Calculated properties

alpha-cristobalite SiO2 (101) surface, single silanol coverage 4.9 /nm², reaction OH* + MeSO3H → O3SMe* + H2O (surface group's replacement), 1.63 nm² slab cell
functional: transition-state theory on RPBE//r2SCAN+rVV10
remark: not checked against measurements
log10 of the rate coefficient in s⁻¹ for crossing the barrier out of the adsorbed state at 300 °C: 0.4
log10 of the rate coefficient in s⁻¹ for crossing the barrier out of the adsorbed state at 400 °C: 2.2

2×1-reconstructed Si(001) with rebonded SB steps, otherwise H-terminated, reaction GeH3CH3(g) → GeH2CH3* + H* (dissociative adsorption) at two neighbouring rebonded atoms at a step's foot (bare Si and bare Si), 4.73 nm² slab cell
functional: transition-state theory on rev-vdW-DF2//r2SCAN+rVV10
remark: r2SCAN+rVV10 missed its lab check on barriers
log10 of the rate coefficient in s⁻¹ for crossing the barrier out of the adsorbed state at 1000 °C: 12.1

NH2/NH-terminated β-Si3N4(0001) (6.0 NH2 nm⁻², 6.0 NH nm⁻²), reaction N-ZrCl3* + NH3 → N-ZrCl2(NH2)* + HCl (co-reactant's ligand exchange; following N-H* + ZrCl4 → N-ZrCl3* + HCl; the grafted Zr is bonded to one N and three NH2 of the surface), 1.50 nm² slab cell
functional: transition-state theory on rev-vdW-DF2//r2SCAN+rVV10
remark: r2SCAN+rVV10 missed its lab check on barriers; the products lie above the transition state; the saddle may be that of another motion
log10 of the rate coefficient in s⁻¹ for crossing the barrier out of the adsorbed state at 300 °C: 2.0
log10 of the rate coefficient in s⁻¹ for crossing the barrier out of the adsorbed state at 400 °C: 3.6

otherwise Cl-covered Si(001) with a (2×1) reconstruction, reaction C2H2(g) → C2H2* (addition to dangling bonds; one C atom bonds to each site) at the two atoms of one dimer (bare Ge and bare Ge), 2.36 nm² slab cell
functional: transition-state theory on ωB97M-V//r2SCAN+rVV10
remark: r2SCAN+rVV10 missed its lab check on barriers
log10 of the rate coefficient in s⁻¹ for crossing the barrier out of the adsorbed state at 800 °C: 10.2
log10 of the rate coefficient in s⁻¹ for crossing the barrier out of the adsorbed state at 1000 °C: 10.5